First-principles data

* wurtzite-type AlN with calcium substituted on 4.17% and tin on 4.17% of the cation sites, fully relaxed, single Al44Ca2Sn2N48 SQS, single domain: r²SCAN (remark: not checked against measurements) elastic tensor component C11 371 GPa, elastic tensor component C12 133 GPa, elastic tensor component C13 107 GPa, elastic tensor component C33 346 GPa, elastic tensor component C44 111 GPa
* Cu2O(100) surface bearing 5.6 bridging OH groups per nm², representing the native oxide of copper, reaction Ru(EtCp)2 → C14H17Ru* + H* (by C-H scission, and then H2O leaves to the gas; Ru(EtCp)2 = bis(ethylcyclopentadienyl)ruthenium) at a full inhibitor layer of aniline (bound by aniline + OH* → C6H6N* + H2O; 4.2 per nm²), less one molecule per cell,, lateral cell area 1.43 nm², under 10 Pa of gas: transition-state theory on optB88-vdW//r²SCAN+rVV10 (remark: not checked against measurements; with estimated vibrations) k_B T² d ln k_des/dT for the gaseous product at 250 °C 0.91 eV, decadic logarithm of the rate constant for release of the gaseous product from the surface in s⁻¹ at 250 °C 7.7